Computed values

LaTeO3F (P-1, no. 2), under uniaxial strain of +1% in the [100] direction, other dimensions fixed / HSE06 / theoretical band gap 5.12 eV
AlGa2InAs4 (Amm2, no. 38) / HSE06 / theoretical band gap 1.14 eV
Cs2Li3AgCl4I2 (P1) / HSE06 / theoretical band gap 4.85 eV
PtV2Si2 (P4/mbm) / HSE06 / density of states within about 0.2 eV of the Fermi level 0.546 states/eV per atom
RuYLa2Ba (P4/mmm, no. 123) / r2SCAN (remark: doubtful) / resistivity times mean free path, ρλ (along c) 22.00 10⁻¹⁶ Ω m²
AgCuZrMg (F-43m, no. 216) / LDA / density of states within about 0.2 eV of the Fermi level 0.449 states/eV per atom / mean Fermi velocity 4.761 10⁵ m/s
Zn2ScGa3O8 (R-3m) / PBEsol / elastic Debye temperature 552.0 K
Al8As3N5 (I-4m2, no. 119) / r²SCAN+rVV10 (remark: doubtful: it includes the strain energy of another functional's geometry) / formation energy -0.87 eV per atom
Zn2Cd3MgO6 (P3m1, no. 156) / PBEsol / formation energy -1.40 eV per atom
Ti3MoAl2 (P-3m1) / r²SCAN+SOC / density of states within about 0.2 eV of the Fermi level 0.396 states/eV per atom
Hf4CN3 (P4/mmm) / HSE06 (remark: doubtful: it includes the strain energy of another functional's geometry) / formation energy -1.63 eV per atom
Pd2PtFe3 (Cmmm, no. 65) / EAM (force field) / volume 13.1 Å³ per atom
In2PdLaSi (Imm2, no. 44) / r2SCAN / density of states within about 0.2 eV of the Fermi level 0.247 states/eV per atom / Drude plasma energy (mean over directions) 3.525 eV / resistivity times mean free path, ρλ (mean over directions) 27.28 10⁻¹⁶ Ω m²
PdIn (Pm-3m), +2.25% uniaxial strain along [111], other dimensions held / LDA+SOC (remark: without LO-TO splitting) / highest zone-center phonon frequency 148 cm⁻¹
RuCrZrTa (P4mm, no. 99) / HSE06 / density of states within about 0.2 eV of the Fermi level 0.333 states/eV per atom / spin polarisation near the Fermi level -67.29 % / largest spin moment on one atom 1.963 μB
Cd4SSeTe2 (R3m, no. 160), -1% equibiaxial strain in (0001) / DSH+SOC / theoretical band gap 0.85 eV
ZnMgSe2 (R3m, no. 160) / G0W0+BSE / refractive index at 589 nm with excitons 2.675
Fe (Fm-3m, no. 225) / LDA (remark: doubtful) / density of states within about 0.2 eV of the Fermi level 1.569 states/eV per atom / mean Fermi velocity 3.885 10⁵ m/s / shear modulus (Hill average) 198.8 GPa / Young's modulus (Hill average) 500.0 GPa / elastic constant C11 505.2 GPa / elastic constant C12 263.3 GPa [lab value: Fe (ferrite (bcc), Im-3m): Young's modulus 211 GPa (293 K, dynamic technique); Fe (α, bcc, Im-3m): shear modulus 84 GPa]
SnTa (P213, no. 198) / LAK / volume 20.7 Å³ per atom
HfAuCu4 (F-43m), at 8 GPa / r2SCAN / volume 13.1 Å³ per atom
Cd8S6SeTe (R3m), -1% uniaxial strain along [0001] / PBEsol / lowest optical phonon at the zone centre (negative if imaginary) 16.71 cm⁻¹
Ag2Pt3Pd3 (P2/m, no. 10) / r2SCAN / density 15.00 g/cm³ / mean distance to the nearest neighbour 2.768 Å / lattice constant a 4.806 Å / lattice constant b 2.779 Å / lattice constant c 9.414 Å / β of the conventional cell 99.49 °
AuPtAg10 (Fmmm, no. 69) / HSE12s / theoretical band gap 0.00 eV
CuAu-type IrNb, +1.6% equibiaxial strain in (110) / PET-OMAD-S (machine-learned potential) / lowest optical phonon at the zone centre (negative if imaginary) 141.0 cm⁻¹
Zr2Ti3VO2 (Imm2), -2.4% uniaxial strain along [010] / PET-MAD-S 1.6 (machine-learned potential) (remark: without LO-TO splitting) / highest zone-center phonon frequency 533 cm⁻¹
A15 AuV3 / revTPSS / density of states within about 0.2 eV of the Fermi level 1.742 states/eV per atom
TiHfSe4 (P2/m, no. 10), +2% equibiaxial strain in (100) / LDA / volume 22.1 Å³ per atom
ScYN2 (Pmmn, no. 59), +1.5% equibiaxial strain in (001) / r2SCAN / theoretical band gap 0.42 eV
MgAgSbO4 (I-4, no. 82) / HSE06 / theoretical band gap 2.74 eV
CuRhTi (I4mm, no. 107) / LDA (remark: doubtful: it includes the strain energy of another functional's geometry) / formation energy -0.47 eV per atom
Re3Si4 (I4/mmm, no. 139), under an applied pressure of 16 GPa / r2SCAN / volume 12.3 Å³ per atom
SnGa2MgN4 (I-42m, no. 121) / PET-OMAD-S (machine-learned potential) / formation energy -0.50 eV per atom